Relaxed structures from a DFT study of a Si dangling bond (backed by three O) near the interface of SiO2 on Si(001)

They can include metastable forms and reference structures, such as a clean host or a free molecule. Learned potentials proposed many of the starting structures, and made any amorphous part.

A reaction's end (H6O86Si166), relaxed in r2SCAN:
258
Lattice="12.1738 0 0 0 12.1738 0 -0.3008 0.1299 29.8115" pbc="T T T"
O 0.977 8.324 0.005
O 5.978 6.07 0.098
Si 9.372 11.249 0.112
O 3.816 1.389 0.204
Si 2.469 8.952 0.408
Si 2.267 0.92 0.539
O 10.428 10.086 0.477
Si 4.491 5.552 0.642
Si 11.742 7.675 0.644
Si 7.125 10.567 0.625
Si 5.295 1.921 0.693
Si 11.915 3.91 0.729
Si 7.466 6.619 0.668
Si 9.567 3.283 0.893
O 9.891 0.302 1.016
Si 2.329 10.982 1.685
Si 3.527 7.341 1.825
Si 6.12 0.079 1.921
Si 1.121 2.434 1.945
Si 7.21 8.59 1.929
Si 10.915 9.433 1.925
Si 8.419 4.966 2.031
Si 12.112 5.865 1.989
Si 4.829 3.734 2.069
Si 9.669 1.395 2.22
Si 4.18 11.561 3.147
Si 5.332 8.011 3.241
Si 0.52 10.419 3.166
Si 2.924 3.14 3.313
Si 1.773 6.642 3.262
Si 9.045 9.094 3.33
Si 7.809 0.69 3.432
Si 11.588 1.784 3.449
Si 6.649 4.285 3.409
Si 10.252 5.555 3.386
Si 1.127 8.55 4.544
Si 3.548 1.221 4.562
Si 5.995 6.179 4.641
Si 4.755 9.805 4.63
Si 10.878 3.679 4.694
Si 2.369 4.916 4.723
Si 8.443 10.962 4.668
Si -0.046 12.111 4.724
Si 7.207 2.482 4.788
Si 9.654 7.343 4.759
Si 1.781 0.61 6.019
Si 5.332 1.836 6.021
Si 0.522 4.307 6.046
Si 4.204 5.53 6.04
Si 11.523 7.972 6.019
Si 2.931 9.158 5.974
Si 6.596 10.37 6.013
Si 10.261 11.558 6.047
Si 9.065 3.073 6.079
Si 7.801 6.737 6.059
Si 9.666 1.229 7.399
Si 1.141 2.456 7.369
Si 4.774 3.678 7.383
Si 8.426 4.903 7.413
Si -0.075 6.136 7.391
Si 3.565 7.355 7.379
Si 7.202 8.56 7.41
Si 10.876 9.757 7.418
Si 2.356 10.967 7.383
Si 5.983 12.196 7.38
Si 7.818 0.641 8.735
Si 11.49 1.858 8.743
Si 2.953 3.08 8.741
Si 10.266 5.523 8.748
Si 1.75 6.727 8.748
Si 6.596 4.274 8.759
Si 5.385 7.941 8.769
Si 9.039 9.146 8.773
Si 0.526 10.395 8.758
Si 4.169 11.574 8.751
Si -0.083 0.054 10.118
Si 3.555 1.247 10.094
Si 7.225 2.461 10.117
Si 10.89 3.693 10.106
Si 2.365 4.9 10.114
Si 5.98 6.095 10.134
Si 9.63 7.305 10.135
Si 1.116 8.548 10.093
Si 4.779 9.766 10.121
Si 8.427 10.998 10.101
Si 2.94 9.135 11.445
Si 1.737 0.662 11.482
Si 5.383 1.848 11.451
Si 9.055 3.106 11.468
Si 0.557 4.279 11.473
Si 4.162 5.496 11.523
Si 7.807 6.681 11.509
Si 11.47 7.926 11.458
Si 6.604 10.399 11.467
Si 10.249 11.628 11.457
Si 9.667 1.299 12.823
Si -0.046 6.103 12.815
Si 7.18 8.549 12.792
Si 10.818 9.767 12.767
Si 2.322 10.96 12.767
Si 5.987 12.227 12.834
Si 1.174 2.485 12.891
Si 4.797 3.64 12.856
Si 8.436 4.867 12.921
Si 3.521 7.346 12.86
Si 8.98 9.2 14.127
Si 0.487 10.324 14.086
Si 4.128 11.55 14.132
Si 7.818 0.755 14.171
Si 11.483 1.904 14.21
Si 10.341 5.519 14.193
Si 5.365 7.978 14.17
Si 3.034 3.014 14.289
Si 6.572 4.226 14.286
Si 1.723 6.693 14.258
Si 8.354 11.068 15.442
Si -0.115 12.152 15.413
Si 5.967 6.163 15.495
Si 9.708 7.408 15.453
Si 3.574 1.101 15.622
Si 10.907 3.713 15.636
Si 2.487 4.887 15.615
Si 1.035 8.548 15.558
Si 4.761 9.78 15.555
Si 7.14 2.398 15.767
Si 7.926 6.602 16.668
Si 10.267 11.444 16.723
Si 1.759 0.102 16.801
Si 2.814 9.349 16.821
Si 6.423 10.932 16.782
Si 8.884 3.568 16.906
Si 0.655 4.323 16.937
Si 11.244 8.471 16.901
Si 5.514 1.048 16.999
Si 4.295 5.571 17.019
O 8.294 5.082 17.158
O 10.722 9.967 17.265
O 2.313 10.823 17.318
O 0.358 5.781 17.601
H 4.788 4.343 17.714
H 10.026 0.165 17.887
O 7.816 7.634 17.927
O 1.233 0.768 18.192
O 0.988 3.354 18.213
O 3.038 8.406 18.154
O 6.866 10.171 18.183
O 9.253 3.136 18.446
O 11.356 7.866 18.416
Si 4.116 7.289 18.661
Si 6.992 8.688 18.828
Si 11.723 6.369 18.869
Si 1.553 2.09 19.045
O 5.498 8.095 18.969
O 10.372 5.518 19.074
Si 4.563 1.34 19.193
O 3.162 2.205 19.226
Si 9.662 4.179 19.628
O 4.296 12.045 19.833
O 5.596 2.176 20.135
O 3.713 6.651 20.107
O 0.496 6.371 20.162
O 7.79 8.829 20.222
O 0.763 1.959 20.459
O 10.752 3.437 20.529
O 8.372 4.627 20.464
O 6.056 5.753 20.838
Si 3.304 11.078 20.798
O 10.553 0.881 21.134
O 7.962 1.479 21.066
O 8.667 11.159 21.137
Si 11.512 2.196 21.185
Si 4.67 6.394 21.397
H 1.898 8.756 21.373
Si 6.502 2.035 21.458
Si 8.148 9.682 21.549
Si 9.07 0.453 21.646
Si 7.234 4.921 21.55
Si 0.623 6.914 21.674
O 4.413 10.302 21.761
O 1.836 7.951 21.906
O 6.672 3.503 22.121
O 11.373 7.571 22.056
O 5.016 7.757 22.18
O 3.171 0.411 22.253
O 4.003 5.276 22.365
O 9.326 9.046 22.428
O 5.767 1.028 22.523
O 6.836 9.711 22.471
O 0.88 5.629 22.62
Si 5.285 9.288 22.631
H 2.296 0.346 22.663
O 11.778 2.624 22.727
O 7.76 5.807 22.802
Si 4.32 1.157 23.217
O 3.915 2.707 23.201
O 9.988 4.577 23.202
Si 10.446 8.209 23.196
O 9.002 0.562 23.265
Si 3.904 4.262 23.613
Si 11.01 3.507 23.85
Si 8.965 5.647 23.866
O 9.733 7.048 24.083
Si 1.109 5.291 24.176
O 11.335 9.12 24.209
O 4.982 9.431 24.23
O 11.292 0.236 24.439
O 2.491 4.497 24.352
Si 9.841 0.942 24.584
O 4.254 0.439 24.669
O -0.066 4.31 24.722
O 5.082 4.515 24.701
O 10.106 2.525 24.758
O 1.705 12.038 24.894
O 1.13 6.664 25.011
O 4.814 7.049 25.164
O 8.429 5.109 25.284
Si 5.447 8.505 25.473
O 7.075 8.48 25.615
Si 0.224 12.16 25.577
Si 3.087 12.267 25.746
Si 11.205 9.365 25.813
O 9.075 0.443 25.892
Si 4.974 5.618 25.885
O 9.611 9.433 26.067
O -0.202 10.741 26.26
O 0.329 1.306 26.548
Si 1.126 7.357 26.468
O 2.281 8.49 26.497
O 11.879 8.131 26.637
Si 8.1 9.258 26.608
O 2.918 1.377 26.721
O 3.272 10.98 26.689
Si 7.778 5.066 26.754
O 3.712 5.233 26.797
O 6.315 5.75 26.766
O 7.476 10.742 26.809
O 4.832 8.983 26.901
O 7.471 3.542 27.18
Si 8.289 12.09 27.181
Si 3.324 9.463 27.252
Si 1.567 1.915 27.454
O 1.767 3.532 27.611
O 1.391 6.182 27.57
O 7.272 1.025 27.749
Si 2.489 4.992 27.815
O 8.759 5.856 27.777
O 8.213 8.466 28.01
Si 7.289 2.506 28.399
O 9.337 11.731 28.358
Si 8.756 7.146 28.795
O 3.011 9.395 28.839
O 1.276 1.193 28.875
H -0.158 4.282 29.132
O 5.893 2.604 29.232
H 6.041 10.48 29.191
O 8.563 2.782 29.348
O 3.148 5.151 29.289
O 10.282 7.414 29.332

A reaction's end (H6O86Si166), relaxed in HSE06:
258
Lattice="12.1738 0 0 0 12.1738 0 -0.3008 0.1299 29.8115" pbc="T T T"
O 0.972 8.33 0.035
O 5.984 6.08 0.132
Si 9.373 11.262 0.134
O 3.824 1.377 0.253
Si 2.466 8.954 0.421
O 10.435 10.114 0.515
Si 2.272 0.923 0.569
Si 4.494 5.559 0.649
Si 5.303 1.915 0.722
Si 7.47 6.625 0.697
Si 11.73 7.685 0.656
Si 7.132 10.571 0.657
Si 11.913 3.912 0.769
Si 9.567 3.296 0.929
O 9.871 0.329 1.024
Si 2.331 10.981 1.706
Si 3.525 7.343 1.838
Si 10.917 9.438 1.948
Si 6.123 0.077 1.952
Si 1.123 2.434 1.974
Si 12.106 5.876 2.007
Si 7.213 8.594 1.957
Si 4.829 3.74 2.079
Si 8.42 4.976 2.064
Si 9.664 1.402 2.242
Si 0.526 10.417 3.187
Si 4.181 11.559 3.166
Si 2.928 3.144 3.33
Si 1.773 6.644 3.275
Si 5.33 8.012 3.256
Si 6.646 4.287 3.426
Si 10.255 5.561 3.409
Si 9.048 9.095 3.352
Si 7.811 0.69 3.457
Si 11.589 1.781 3.466
Si 3.551 1.222 4.573
Si 1.133 8.549 4.559
Si 4.757 9.804 4.645
Si 10.882 3.68 4.705
Si 2.371 4.92 4.735
Si 5.996 6.182 4.654
Si 8.447 10.962 4.687
Si -0.044 12.109 4.74
Si 7.207 2.486 4.803
Si 9.658 7.347 4.78
Si 1.785 0.612 6.027
Si 5.334 1.836 6.03
Si 4.206 5.532 6.049
Si 11.529 7.974 6.032
Si 2.935 9.157 5.986
Si 6.598 10.369 6.024
Si 9.069 3.076 6.088
Si 0.525 4.308 6.055
Si 7.803 6.738 6.07
Si 10.265 11.558 6.06
Si 9.671 1.232 7.404
Si 1.145 2.457 7.373
Si 4.778 3.678 7.387
Si 8.431 4.905 7.419
Si -0.07 6.136 7.397
Si 3.57 7.355 7.387
Si 7.206 8.561 7.418
Si 10.882 9.757 7.428
Si 2.36 10.968 7.388
Si 5.987 12.197 7.385
Si 7.823 0.64 8.736
Si 11.495 1.86 8.745
Si 2.957 3.08 8.742
Si 6.601 4.273 8.76
Si 10.272 5.524 8.751
Si 1.754 6.727 8.751
Si 5.39 7.94 8.773
Si 9.044 9.145 8.777
Si 0.532 10.398 8.762
Si 4.173 11.575 8.751
Si -0.076 0.057 10.117
Si 3.561 1.248 10.092
Si 7.232 2.46 10.113
Si 10.897 3.694 10.105
Si 2.372 4.899 10.111
Si 5.987 6.093 10.132
Si 9.636 7.305 10.135
Si 1.122 8.55 10.092
Si 4.784 9.768 10.117
Si 8.435 11 10.1
Si 5.39 1.848 11.443
Si 2.947 9.138 11.438
Si 1.744 0.664 11.479
Si 9.061 3.104 11.462
Si 0.566 4.277 11.469
Si 4.168 5.495 11.516
Si 7.814 6.677 11.505
Si 11.477 7.927 11.453
Si 6.609 10.399 11.457
Si 10.257 11.63 11.452
Si 9.677 1.3 12.816
Si 4.803 3.639 12.844
Si -0.036 6.102 12.802
Si 3.529 7.347 12.845
Si 7.186 8.55 12.777
Si 10.83 9.769 12.759
Si 2.329 10.962 12.759
Si 5.995 12.226 12.822
Si 1.184 2.485 12.888
Si 8.442 4.862 12.914
Si 8.987 9.201 14.104
Si 0.498 10.324 14.079
Si 4.138 11.555 14.117
Si 7.826 0.752 14.154
Si 11.493 1.903 14.204
Si 10.354 5.51 14.176
Si 1.734 6.696 14.239
Si 5.371 7.979 14.151
Si 3.047 3.014 14.281
Si 6.574 4.223 14.273
Si 9.717 7.405 15.415
Si 8.369 11.068 15.422
Si -0.102 12.151 15.406
Si 5.974 6.166 15.477
Si 1.051 8.545 15.546
Si 4.772 9.786 15.529
Si 3.588 1.098 15.615
Si 10.921 3.713 15.628
Si 2.5 4.895 15.593
Si 7.143 2.392 15.743
Si 7.941 6.598 16.633
Si 10.28 11.432 16.709
Si 1.774 0.098 16.793
Si 2.834 9.352 16.803
Si 6.437 10.928 16.755
Si 8.883 3.56 16.876
Si 0.682 4.318 16.921
Si 11.249 8.457 16.867
Si 5.53 1.039 16.99
Si 4.305 5.573 17.002
O 8.291 5.072 17.106
O 10.736 9.951 17.233
O 2.326 10.818 17.302
O 0.398 5.765 17.606
H 4.793 4.347 17.699
H 10.038 0.138 17.881
O 7.847 7.633 17.889
O 3.082 8.419 18.14
O 6.877 10.158 18.149
O 1.265 0.757 18.19
O 1.054 3.336 18.17
O 9.214 3.114 18.417
O 11.339 7.834 18.372
Si 4.152 7.299 18.641
Si 11.701 6.342 18.834
Si 7.031 8.681 18.796
O 5.545 8.07 18.948
Si 1.585 2.083 19.035
O 10.364 5.466 18.983
Si 4.601 1.324 19.203
O 3.195 2.175 19.232
Si 9.662 4.148 19.589
O 4.31 12.009 19.815
O 3.727 6.718 20.121
O 5.627 2.102 20.186
O 0.398 6.336 20.172
O 7.835 8.832 20.184
O 0.779 1.974 20.434
O 8.404 4.639 20.445
O 10.755 3.402 20.476
H 2.123 11.001 20.62
O 6.081 5.735 20.802
O 10.587 0.869 21.139
O 7.998 1.461 21.097
H 2.403 7.958 21.068
O 8.718 11.145 21.138
Si 3.456 11.39 21.073
Si 11.532 2.193 21.172
Si 4.707 6.358 21.383
Si 6.545 2.018 21.512
Si 7.267 4.92 21.529
Si 8.118 9.695 21.522
Si 9.112 0.436 21.662
Si 0.533 6.957 21.651
O 1.707 8.059 21.721
O 4.206 10.107 21.709
O 6.713 3.512 22.102
O 11.322 7.663 22.059
O 3.346 0.357 22.218
O 5.043 7.699 22.204
O 4.008 5.233 22.301
O 6.719 9.805 22.306
O 9.188 9.02 22.502
O 5.855 1.079 22.646
O 0.793 5.699 22.631
Si 5.235 9.253 22.598
O 11.773 2.654 22.703
O 7.769 5.812 22.782
Si 4.333 1.141 23.22
O 3.897 2.688 23.179
O 9.969 4.569 23.207
Si 10.381 8.235 23.221
O 9.043 0.528 23.277
Si 3.88 4.239 23.57
Si 11.007 3.51 23.842
Si 8.954 5.64 23.869
O 9.729 7.033 24.093
Si 1.083 5.317 24.162
O 11.262 9.149 24.23
O 5.001 9.418 24.199
O 2.463 4.516 24.273
O 11.307 0.242 24.483
Si 9.857 0.936 24.602
O 4.241 0.461 24.694
O 10.111 2.522 24.747
O -0.079 4.326 24.712
O 5.046 4.528 24.66
O 1.148 6.668 25.026
O 1.699 11.997 24.98
O 4.805 7.056 25.162
O 8.407 5.108 25.283
Si 5.437 8.509 25.47
O 7.059 8.502 25.635
Si 0.225 12.153 25.627
Si 11.177 9.369 25.84
Si 3.087 12.28 25.774
O 9.073 0.454 25.906
Si 4.949 5.611 25.858
O 9.591 9.413 26.122
O -0.244 10.74 26.302
Si 1.128 7.371 26.475
O 2.264 8.521 26.514
O 0.323 1.301 26.598
O 11.874 8.127 26.63
Si 8.076 9.268 26.644
O 2.914 1.392 26.75
O 6.285 5.727 26.742
O 3.306 11.007 26.738
Si 7.758 5.073 26.754
O 3.688 5.217 26.766
O 7.473 10.76 26.833
O 4.813 8.987 26.889
O 7.471 3.557 27.211
Si 8.296 12.102 27.199
Si 3.318 9.483 27.267
Si 1.565 1.922 27.48
O 1.756 3.543 27.638
O 1.401 6.198 27.578
O 7.295 1.044 27.775
Si 2.49 4.999 27.815
O 8.725 5.887 27.771
O 8.168 8.478 28.047
Si 7.297 2.52 28.428
O 9.333 11.731 28.38
Si 8.739 7.157 28.809
O 1.287 1.213 28.91
O 3.01 9.39 28.855
H -0.165 4.275 29.17
H 6.042 10.485 29.229
O 5.903 2.594 29.265
O 3.174 5.171 29.275
O 10.264 7.427 29.348
O 8.561 2.818 29.38

A reaction's end (H6O86Si166), relaxed in HSE06:
258
Lattice="12.1738 0 0 0 12.1738 0 -0.3008 0.1299 29.8115" pbc="T T T"
O 0.975 8.317 0.045
O 5.986 6.066 0.136
Si 9.383 11.249 0.136
O 3.823 1.366 0.256
Si 2.466 8.945 0.432
O 10.442 10.096 0.512
Si 2.274 0.905 0.577
Si 4.495 5.543 0.649
Si 5.303 1.902 0.723
Si 7.471 6.607 0.706
Si 11.738 7.668 0.67
Si 7.139 10.561 0.656
Si 11.915 3.905 0.769
Si 9.572 3.279 0.935
O 9.886 0.307 1.037
Si 2.335 10.971 1.717
Si 3.53 7.331 1.838
Si 6.128 0.067 1.952
Si 1.127 2.428 1.973
Si 12.114 5.862 2.018
Si 7.216 8.585 1.955
Si 10.921 9.429 1.95
Si 4.834 3.728 2.081
Si 8.424 4.962 2.069
Si 9.674 1.388 2.247
Si 0.526 10.413 3.19
Si 4.187 11.555 3.169
Si 2.932 3.14 3.328
Si 1.78 6.639 3.279
Si 5.333 8.007 3.254
Si 6.648 4.281 3.429
Si 10.257 5.556 3.411
Si 9.049 9.092 3.351
Si 7.813 0.686 3.457
Si 11.596 1.779 3.469
Si 3.556 1.221 4.572
Si 1.138 8.548 4.559
Si 4.762 9.801 4.645
Si 10.886 3.678 4.705
Si 2.378 4.916 4.736
Si 6 6.18 4.652
Si 8.451 10.961 4.686
Si -0.038 12.108 4.742
Si 7.212 2.482 4.804
Si 9.662 7.346 4.778
Si 1.791 0.615 6.026
Si 5.337 1.839 6.03
Si 4.212 5.534 6.049
Si 11.533 7.977 6.029
Si 2.938 9.16 5.983
Si 6.603 10.372 6.022
Si 9.072 3.079 6.086
Si 0.53 4.31 6.052
Si 7.806 6.742 6.067
Si 10.268 11.563 6.058
Si 9.676 1.238 7.402
Si 1.151 2.462 7.37
Si 4.784 3.683 7.386
Si 8.435 4.911 7.415
Si -0.065 6.141 7.392
Si 3.574 7.36 7.383
Si 7.212 8.566 7.414
Si 10.888 9.763 7.422
Si 2.367 10.973 7.384
Si 5.992 12.201 7.383
Si 7.827 0.651 8.732
Si 11.501 1.872 8.741
Si 2.962 3.091 8.739
Si 10.276 5.534 8.744
Si 1.758 6.736 8.745
Si 4.178 11.584 8.748
Si 6.606 4.284 8.758
Si 5.394 7.951 8.766
Si 9.05 9.156 8.77
Si 0.537 10.407 8.755
Si -0.069 0.068 10.108
Si 3.567 1.26 10.086
Si 7.239 2.472 10.11
Si 10.903 3.709 10.099
Si 2.376 4.912 10.107
Si 5.99 6.108 10.125
Si 9.644 7.318 10.126
Si 1.127 8.56 10.083
Si 4.791 9.779 10.112
Si 8.441 11.012 10.092
Si 5.394 1.865 11.436
Si 11.483 7.944 11.445
Si 2.95 9.15 11.428
Si 6.616 10.415 11.449
Si 10.264 11.646 11.442
Si 1.747 0.681 11.47
Si 9.069 3.121 11.455
Si 0.568 4.299 11.464
Si 4.171 5.515 11.509
Si 7.82 6.697 11.492
Si 10.832 9.786 12.748
Si 2.332 10.976 12.743
Si 6.005 0.071 12.812
Si 9.691 1.317 12.807
Si 4.808 3.662 12.833
Si -0.028 6.128 12.801
Si 3.533 7.367 12.843
Si 7.194 8.569 12.768
Si 1.185 2.506 12.876
Si 8.449 4.888 12.896
Si 7.838 0.777 14.141
Si 5.381 7.999 14.141
Si 8.992 9.225 14.098
Si 0.5 10.344 14.064
Si 4.141 11.57 14.095
Si 11.502 1.925 14.203
Si 10.353 5.54 14.163
Si 1.74 6.726 14.245
Si 3.042 3.05 14.263
Si 6.582 4.257 14.252
Si 9.718 7.43 15.412
Si 8.377 11.095 15.414
Si -0.094 12.163 15.399
Si 5.976 6.187 15.468
Si 1.049 8.584 15.549
Si 4.782 9.808 15.513
Si 3.592 1.129 15.569
Si 10.92 3.747 15.612
Si 2.499 4.92 15.598
Si 7.166 2.436 15.712
Si 7.938 6.63 16.629
Si 6.441 10.964 16.743
Si 10.285 11.457 16.706
Si 1.795 0.129 16.767
Si 2.849 9.377 16.793
Si 5.544 1.1 16.922
Si 8.895 3.601 16.874
Si 0.664 4.358 16.914
Si 11.245 8.481 16.871
Si 4.308 5.603 16.996
O 8.303 5.11 17.114
O 10.733 9.977 17.235
O 2.421 10.876 17.331
O 0.387 5.8 17.61
H 4.8 4.371 17.682
H 10.047 0.172 17.873
O 7.828 7.677 17.872
O 3.074 8.441 18.125
O 6.863 10.2 18.144
O 1.293 0.785 18.168
O 0.986 3.355 18.158
O 9.237 3.148 18.409
O 11.327 7.864 18.376
Si 4.138 7.318 18.646
Si 7.01 8.717 18.79
H 3.568 11.505 18.84
Si 11.71 6.38 18.854
O 5.524 8.113 18.936
Si 1.566 2.123 19.017
O 10.382 5.496 19.035
Si 4.536 1.357 19.081
O 3.179 2.275 19.174
O 4.103 11.977 19.497
Si 9.665 4.169 19.604
O 3.736 6.684 20.09
O 5.571 1.905 20.176
O 0.439 6.418 20.17
O 7.817 8.853 20.176
O 0.768 1.984 20.415
O 8.387 4.636 20.441
O 10.743 3.408 20.495
O 6.073 5.763 20.808
O 10.577 0.868 21.127
O 7.979 1.433 21.09
Si 11.526 2.189 21.17
O 8.725 11.129 21.162
Si 4.682 6.379 21.379
Si 6.506 1.946 21.491
Si 7.228 4.892 21.511
H 1.679 8.888 21.528
Si 8.088 9.691 21.532
Si 2.896 11.143 21.47
Si 9.108 0.43 21.664
Si 0.524 6.966 21.683
O 1.727 8.008 21.918
O 6.63 3.471 22.003
O 11.265 7.626 22.028
O 4.127 10.171 21.952
O 3.27 0.385 22.216
O 5.025 7.714 22.21
O 4.01 5.236 22.301
O 6.682 9.815 22.296
O 9.14 8.99 22.516
O 5.837 1.031 22.65
O 0.792 5.685 22.624
O 11.778 2.628 22.705
Si 5.216 9.25 22.669
O 7.733 5.722 22.805
Si 4.308 1.115 23.205
O 3.916 2.676 23.161
O 9.966 4.527 23.213
Si 10.341 8.196 23.21
O 9.048 0.543 23.278
Si 3.892 4.223 23.553
Si 11.02 3.486 23.849
Si 8.937 5.586 23.871
O 9.696 6.99 24.079
Si 1.099 5.297 24.153
O 11.243 9.097 24.217
O 2.472 4.488 24.259
O 5.062 9.376 24.281
O 11.305 0.203 24.484
Si 9.865 0.918 24.608
O 4.228 0.438 24.684
O -0.067 4.313 24.707
O 5.056 4.5 24.652
O 10.144 2.497 24.773
O 1.178 6.644 25.02
O 1.7 11.951 24.982
O 4.801 7.014 25.209
O 8.414 5.067 25.298
Si 5.461 8.449 25.538
Si 0.226 12.109 25.627
O 7.082 8.422 25.707
Si 11.182 9.319 25.83
Si 3.092 12.243 25.772
O 9.071 0.431 25.906
Si 4.951 5.556 25.871
O 9.602 9.365 26.136
O -0.238 10.69 26.29
Si 1.146 7.334 26.474
O 2.279 8.486 26.534
O 0.322 1.252 26.604
O 11.886 8.082 26.618
Si 8.096 9.233 26.678
O 3.332 10.965 26.724
O 2.91 1.347 26.758
Si 7.766 5.041 26.768
O 3.692 5.138 26.771
O 6.283 5.669 26.762
O 7.49 10.727 26.838
O 4.829 8.934 26.952
O 7.5 3.522 27.224
Si 8.301 12.077 27.201
Si 3.331 9.452 27.284
Si 1.562 1.877 27.488
O 1.41 6.156 27.572
O 1.75 3.498 27.653
O 7.294 1.012 27.784
Si 2.491 4.952 27.82
O 8.724 5.876 27.779
O 8.199 8.479 28.1
Si 7.303 2.488 28.437
O 9.343 11.72 28.383
Si 8.749 7.134 28.83
O 1.283 1.171 28.919
O 3.004 9.392 28.869
H -0.164 4.276 29.172
H 6.048 10.481 29.228
O 5.904 2.574 29.264
O 3.175 5.145 29.279
O 8.562 2.782 29.398
O 10.278 7.391 29.366
